Compound; Method; Remark; ΔrE for separately adsorbed species [eV]
reaction RuHCl3* + H* → RuCl3* + H2* on the Ru(0001) surface; r²SCAN+rVV10//rev-vdW-DF2; this method puts whole depositions too far uphill; 1.06
elementary step CH3C* + * → CH3* + C* on Mo(111); RPBE//rev-vdW-DF2; not checked against measurements; 0.06